Calculated properties

(111)-oriented germanium in which every top surface atom carries one H atom, etch step (*Ge)Ge(OH)3 + HCl(g) → *GeH + GeCl(OH)3(g) (HCl breaking the last Ge-Ge back bond), 1.25 nm² cell / transition-state theory on HSE06-D3(BJ)//r²SCAN+rVV10 (remark: r2SCAN+rVV10 missed its lab check on barriers) / log10 of the forward rate per vacant site (s⁻¹) from the gas at a reactant partial pressure of 1 Torr and 25 °C -18.6 / log10 of the forward rate per vacant site (s⁻¹) from the gas at a reactant partial pressure of 1 Torr and 250 °C -10.0 / log10 of the forward rate per vacant site (s⁻¹) from the gas at a reactant partial pressure of 1 Torr and 600 °C -5.3 / log base 10 of the per-second reaction rate constant of the adsorbed species at 25 °C -15.2 / log base 10 of the per-second reaction rate constant of the adsorbed species at 250 °C -3.6 / log base 10 of the per-second reaction rate constant of the adsorbed species at 600 °C 2.6
crystalline SiO₂ in the α-cristobalite form, (101) face, with 4.9 F atoms/nm², ligand transfer F* + AlH(CH3)2 → H* + AlF(CH3)2, which hands H to a top Si atom (originally bonded to 3 O and 1 F), 1.63 nm² cell / transition-state theory on r²SCAN+rVV10 (remark: this method missed its lab check on barriers; a higher saddle may lie on the way) / base-10 logarithm of the forward rate per unoccupied site in s⁻¹, from the gas at 1 Torr, 150 °C 4.1 / base-10 logarithm of the forward rate per unoccupied site in s⁻¹, from the gas at 1 Torr, 250 °C 3.5 / base-10 logarithm of the forward rate per unoccupied site in s⁻¹, from the gas at 1 Torr, 350 °C 3.1 / log10 of the kinetic constant in s⁻¹ for the adsorbed molecule passing over the barrier at 150 °C 10.0 / log10 of the kinetic constant in s⁻¹ for the adsorbed molecule passing over the barrier at 250 °C 10.4 / log10 of the kinetic constant in s⁻¹ for the adsorbed molecule passing over the barrier at 350 °C 10.7